Task: estimate the rev-vdW-DF2 result for RuO4 adsorbed at the bare (100) facet of TiN (coverage 0.86 per nm², intact) (remark: partly dissociated, with a bond stretched by over 18%).
Answer: shortest interfacial O-Ti bond, adsorbate O to substrate Ti 1.75 Å